We ran r2SCAN+rVV10 on a full inhibitor layer of aniline (bound by aniline → C6H6N* + ½ H2) on O-precovered W(110) (θ = 0.5 ML, threefold hollows, 2×1 structure) (supercell area 1.70 nm², surface density 3.5 molecules per nm²) and found that its workfunction is 3.99 eV.

We ran r2SCAN+rVV10 on an inhibitor layer of (dimethylamino)dimethyl(octyl)silane (bound by SiMe2(nOct)(NMe2) → SiC12H28N* + ½ H2) on clean (0001) surface of ruthenium (supercell area 1.57 nm², surface density 0.6 molecules per nm²) and found that its workfunction is 3.90 eV.